AuScSe2 in R-3m, (01-12) surface; r2SCAN+rVV10; surface energy: 0.44 J/m2
rhombohedral PbLaMgTaO$_6$ in R3, rhombohedral, N$_{O}$; r2SCAN, against HSE06's band edges; donor transition level below the conduction band minimum: 3.46 eV; acceptor transition level relative to the valence band maximum: 1.24 eV; energy depth of the deepest N-related level: 1.24 eV
cubic MgCu in Pm$\bar{3}$m, cubic; r2SCAN; ρ: 4.81 g/cc; cohesive energy: 2.86 eV per atom; total DOS at the Fermi energy: 0.28 per eV per atom
tetragonal Ni$_2$TiSn in P4/mmm, tetragonal, (111)-oriented surface, spin polarisation off; r2SCAN; surface energy: 1.27 J/m2
ScTiNiSi2 in Pmmn; r2SCAN; magnetization M: 0.00 μB/atom
trigonal MgPt$_2$Ga$_2$ in P$\bar{3}$m1, trigonal; HSE06; E$_f$: -0.81 eV per atom
NdCuBi2 in P4/nmm, (113) surface; r2SCAN+rVV10; surface energy: 0.88 J/m2
Hf4Ge3 in I-43d, (411) surface; r2SCAN; surface energy: 1.89 J/m2
orthorhombic Cu$_2$Co$_2$Te$_5$Se in Pmmn, orthorhombic; r2SCAN; bulk elastic modulus: 67 GPa
TaNbO5 in P-1; r2SCAN+rVV10; ρ: 7.08 g/cc; energy relative to competing phases: 2 meV/atom; cohesive energy: 7.22 eV per atom
triclinic In$_{19}$AlSb$_4$As$_{16}$ in P1, triclinic; HSE06; E$_f$: -0.32 eV per atom
cubic MgHfAs$_2$ in Fd$\bar{3}$m, cubic; r2SCAN; V/N: 20.4 Å^3/atom